trigonal Ca2 Pd6 Sn1 in P-3m1, trigonal, (0001)-oriented surface, 17.9 Å slab | PET-MAD-S 1.6 (machine-learned potential) | surface energy 1.07 J m⁻²
hexagonal lanthanum fluoroselenide in P6_3/mmc, hexagonal, (11-20)-oriented surface, 6.3 Å slab | PBEsol | surface energy 0.88 J m⁻²
tetragonal As1 Ga1 In1 Sb1 in P4mm, tetragonal, (110)-oriented surface, 8.1 Å slab | r2SCAN | surface energy 0.26 J m⁻²
tetragonal Al1 Ca2 Sr1 in P4/mmm, tetragonal, (110)-oriented surface, 8.0 Å slab | PBEsol | surface energy 0.54 J m⁻²
tetragonal cadmium(II) selenide in P4_2/mnm, tetragonal, (101)-oriented surface, 11.2 Å slab | HSE06 | surface energy 0.32 J m⁻²
TaPd in P4/mmm, (101) surface, 11.5 Å film | SevenNet-0 (machine-learned potential) | surface energy 1.70 J m⁻²
trigonal C4 Si1 Ta1 Zr2 in P3m1, trigonal, (11-20)-oriented surface, 5.1 Å slab | HSE06 (remark: doubtful: it includes the strain energy of another functional's geometry) | surface energy 1.69 J m⁻²
rhombohedral Ir1 Ni1 Sr1 Zn1 in R3m, rhombohedral, (11-20)-oriented surface, 8.4 Å slab | SevenNet-0 (machine-learned potential) | surface energy 1.27 J m⁻²